First-principles data

| formula | system | method | remark | rise in potential energy 1.2 fs into the simulation [eV] | rise in potential energy 9.8 fs into the simulation [eV] | rise in potential energy 18.3 fs into the simulation [eV] | rise in potential energy 28.9 fs into the simulation [eV] | rise in potential energy 30.4 fs into the simulation [eV] | rise in potential energy 41.3 fs into the simulation [eV] |
|---|---|---|---|---|---|---|---|---|---|
| F-modified Si(100) (13.5 F nm⁻² added to the bare p(2×2) buckled-dimer reconstruction) | one impact of a neutral 5 eV F atom, incident along the normal, aimed at a point 0.1 Å from the highest Si atom, on a line that passes 1.30 Å from F 0.8 Å above the top and 1.50 Å from F 0.6 Å above the top, slab at 0 K, depths below the host's highest atom, negative above it | r2SCAN molecular dynamics | the total energy wasn't well conserved; one trajectory, not a mean | -0.34 | -0.40 | -0.11 | 0.55 | 0.50 | -0.60 |